orthorhombic CaMg5Ga2 (space group Immm)
functional: r2SCAN
DOS within ~0.2 eV of EF: 0.342 states/eV per atom

monoclinic SnWSe4 (space group P2/m)
functional: rVV10
DOS within ~0.2 eV of EF: 0.373 states/eV per atom
Voigt–Reuss–Hill shear modulus: 22.07 GPa
Young's modulus (Voigt–Reuss–Hill average): 55.51 GPa
ν (Hill average): 0.258

trigonal Ge5SnS5Se (space group P3m1)
functional: PBEsol
E_form: -0.3 eV/atom

BeHgZn3Se5 (space group C2), Imm2 order with 20% unlike pairs
functional: PBEsol
remark: doubtful: it relaxed to a cell whose proportions differ from the given one's by over 8%
configurational energy relative to the ordered Imm2 structure containing 40% unlike pairs: -1.414 meV atom⁻¹

tetragonal AgCuHgGeTe4 (space group I-4)
functional: HSE06
calculated smallest valence-to-conduction band gap at the same k-point: 0.232 eV

monoclinic C13H10N4Te5 (space group C2), +0.75% biaxial strain in the (010) plane
functional: r2SCAN+D3(BJ)
hole effective mass mh* harmonically averaged over directions: 1.194 m_e

LiZn2GaS4 (space group I-42m), -2.4% biaxial strain in the (100) plane
functional: MACE-MPA-0+D3(BJ) (machine-learned potential)
E(ε) − E(0): 5.344 meV atom⁻¹
average in-plane stress (σxx + σyy)/2 (tensile > 0): -1.887 GPa

C18H4F4N4Te4 (space group P-1)
functional: r2SCAN+D4
remark: doubtful
total (electronic + ionic) dielectric constant: 5

A15 V3Pt, -1% biaxial strain in the (001) plane
functional: MS-PBEl
DOS within ~0.2 eV of EF: 1.333 states/eV per atom

monoclinic C8H4N2Se2 (space group P21/c), at 1 GPa
functional: r2SCAN+D3(BJ)-ATM
volume: 12 A^3/atom

orthorhombic Na2MnS2 (space group Ibam)
functional: rMS-RPBEl
remark: not the ground state; doubtful: it includes the strain energy of another functional's geometry
E_form: -1.0 eV/atom

rhombohedral SrTiSb2 (space group R-3m)
functional: PBEsol
calculated electronic band gap: 0.0 eV

hexagonal CeSeF (space group P63/mmc), on the lattice of CeSF
functional: LDA
DOS within ~0.2 eV of EF: 3.457 states/eV per atom
spin polarization around the Fermi energy: 90.47 %
largest local magnetic moment (spin contribution): 0.864 Bohr magnetons

K2CdSnBr6 (space group R3)
functional: r2SCAN
CBM effective mass: 0.40 m_e

orthorhombic Sc2SbSe (space group Pmmn)
functional: r2SCAN
volume: 23 A^3/atom

rhombohedral ordered Ga0.6Al0.4P0.2Sb0.8 (space group R3m), -3.6% uniaxial strain along [11-20]
functional: MACE-MPA-0 (machine-learned potential)
E(ε) − E(0): 8.228 meV atom⁻¹
σ_uniaxial (tensile > 0): -2.576 GPa